Calculated properties

Fe2B (diiron boride) in #140, Ga substituting for B, Ga doping level: 12.5%
functional: PBEsol
a-axis lattice constant: 5.081 Å
unit cell dimension c: 4.221 Å
mean dopant–neighbour distance over the 10 closest atoms: 2.278 Å
relative change in volume per atom: 5.527 %

GaInAsSb in #115, P substituting for As (next to 4 Ga), 1-in-8 replacement
functional: SOGGA
remark: doubtful: it includes the strain energy of another functional's geometry
energy of substitution: 0.08 eV

Nb4Ba3O12 in #229, neutral Ba-on-Nb antisite, 38 atoms per supercell, pure elements as reference
functional: r²SCAN
defect formation enthalpy ΔHf: 0.30 eV

NbRhSe2Te2 in #6, Cl substituting for Se (next to 2 Nb and 1 Rh), 1-in-8 replacement
functional: rev-vdW-DF2
DOS near EF (about ±0.4 eV): 0.337 states/eV per atom

Al3Pd2RhHf3, (10-10) surface slab, about 12 Å thick, orientation given in the ordered crystal's axes, with silver in place of the outermost palladium
functional: PBEsol
vacuum work function: 3.97 eV

Tl2MgSiTe4 in #121
functional: TM
hole eff. mass (directional harmonic avg.): 0.539 m₀

elpasolite YbNaCs2Cl6, Ca substituting for Na, 1-in-4 replacement
functional: rev-vdW-DF2
DOS near EF (about ±0.4 eV): 0.373 states/eV per atom

Sn3Pb4S5Se2 in #8, neutral Pb-on-Sn antisite (site 3 of 3), supercell of 42 atoms
functional: r²SCAN
average outward displacement of the defect's nearest neighbors: 0.051 Å
maximum host-atom displacement: 0.060 Å

PdSe6Cl2 in #14, Te substituting for Cl, Te doping level: 12.5%
functional: r²SCAN
M_tot per cell: 1 μB
largest atomic spin magnetic moment: 0.304 μB

Ca3Zn in Cmcm, neutral Ca vacancy (6-fold site), 24-atom cell
functional: HSE06
DOS near EF (about ±0.4 eV): 0.813 states/eV per atom

AuSb in R-3m, Bi substituting for Sb, 1 in 14
functional: PBEsol
DOS near EF (about ±0.4 eV): 0.439 states/eV per atom

In3NP2 in #36, (1 1 0)-oriented surface, t_film = 11.5 Å
functional: HSE06
theoretical lowest direct bandgap: 1.522 eV

Ga4CuRh3 in #12, Mn substituting for Rh (12-fold site), 1-in-12 replacement
functional: r²SCAN+rVV10
DOS near EF (about ±0.4 eV): 0.335 states/eV per atom
spin polarization around the Fermi energy: 1.61 %
M_tot per cell: 3.634 μB
largest atomic spin magnetic moment: 3.735 μB

NbW3Ni4Ge4 in Pm
functional: PBEsol
DOS near EF (about ±0.4 eV): 0.480 states/eV per atom
alloy formation enthalpy from the Pnma parent compounds NbNiGe and WNiGe: -8.141 meV/atom

CaWO4 (calcium tungsten oxide) in #15
functional: PBEsol+U
theoretical maximum gap around the Fermi energy: 4.036 eV
theoretical energy gap between occupied and unoccupied states: 4.036 eV

Al12NbTaTi2 in #123, Hg substituting for Al (next to 8 Al and 4 Nb), Hg doping level: 4.17%
functional: r²SCAN
DOS near EF (about ±0.4 eV): 0.331 states/eV per atom

AgPd2Ti2 in #127
functional: OFR2
remark: doubtful: it includes the strain energy of another functional's geometry
ΔHf: -0.38 eV/atom

InSc4C2S in #187, Si substituting for In, 1-in-4 replacement
functional: PBEsol
energy of substitution: 0.39 eV

Al3NiRh2Zr2Hf in #8, neutral Rh-site vacancy, supercell of 27 atoms
functional: PBEsol
DOS near EF (about ±0.4 eV): 0.592 states/eV per atom

Sn2MgAs2, (11-20) surface slab, approximately 8 Å thick, indexed in the unit cell of the ordered structure
functional: BEEF-vdW
vacuum work function: 4.74 eV

Zr3AlC in Cmcm, neutral C vacancy, 30-atom cell, from the pure elements
functional: HSE06
remark: doubtful: it includes the strain energy of another functional's geometry
defect formation enthalpy ΔHf: 2.79 eV

Zn3Mg2Te5 in #119, (1 0 0)-oriented surface, t_film = 4.4 Å
functional: HSE12
E_vac − E_CBM: 2.75 eV

Pt5RhTa6 in #71, (0 0 1)-oriented surface, t_film = 17.8 Å
functional: r²SCAN
DOS near EF (about ±0.2 eV): 0.680 states/eV per atom

CuPt-ordered Ga2PAs in R3m, (11-20) surface, 5.9 Å film
functional: r²SCAN
E_vac − E_CBM: 4.85 eV